First-principles data

According to r²SCAN+rVV10, Rb<sub>2</sub>NaScBr<sub>6</sub> (Fm-3m) has a density of 3.71 g/cm³, an energy above competing phases of 2 meV/atom and a cohesive energy of 3.56 eV/atom. At the r²SCAN+U level, Na2Ba2V3F12 (P-3) shows a net magnetic moment of 0.00 μB per atom. According to r²SCAN+rVV10, CsLi<sub>2</sub>TlCl<sub>4</sub> (P4/mcc) has a formation energy of -1.89 eV per atom. According to r²SCAN+rVV10 fit to orders, Ag<sub>2</sub>ReI<sub>6</sub> (R-3) (transition: Néel) has a Curie-Weiss temperature by the fit to orders of -222 K. According to DFT (PBE), Tm<sub>3</sub>NiGe<sub>5</sub> (R32) has a volume of 19.7 Å³ per atom. At the r2SCAN meta-GGA level, NiMnO2(OH)2 (Fdd2) shows a calculated least direct gap of 1.19 eV. According to HSE06 hybrid DFT, B3 BeTe has a calculated band gap of 2.67 eV. Experiment gives it a band gap of 2.8 eV (zinc blende, 300 K, indirect, optical reflection). At the r2SCAN meta-GGA level, GdScBe2Si2 (P-3m1) shows a largest atomic moment of 7.16 μB, a magnetisation of 0.90 T, a size of the spin polarisation at Fermi level of 32 % and a lead of parallel spins over the best other order of 8 meV per magnetic atom. According to r2SCAN meta-GGA, Na<sub>2</sub>MnSnS<sub>4</sub> (P2/m) has a density of 3.57 g/cm³, an energy above competing phases of 20 meV/atom, a cohesive energy of 3.59 eV/atom and a states at Fermi level of 0.07 per eV per atom. At the r2SCAN meta-GGA level, Ba<sub>2</sub>VWO<sub>6</sub> (Fm-3m) shows a net magnetic moment of 0.00 μB per atom. According to HSE06 hybrid DFT, K<sub>2</sub>BaMo<sub>2</sub>O<sub>8</sub> (R-3m) has a calculated least direct gap of 6.13 eV. At the r²SCAN+rVV10 level, NaOH (Pbcm) shows a calculated least direct gap of 4.33 eV. According to r2SCAN meta-GGA, RbHgCl<sub>3</sub> (P6<sub>3</sub>/mmc) has a formation energy of -1.36 eV per atom. At the r²SCAN+U level, Bi<sub>2</sub>CoFeO<sub>6</sub> (Pmn2<sub>1</sub>) shows a net magnetic moment of 0.00 μB per atom. According to DFT (PBE), MgSi<sub>4</sub>B<sub>2</sub> (Cmcm) has a volume of 14.4 Å³ per atom. According to r2SCAN meta-GGA, Rb<sub>2</sub>LiYSb<sub>2</sub> (P-4m2) has a density of 3.87 g/cm³, an energy above competing phases of -30 meV/atom and a cohesive energy of 2.95 eV/atom.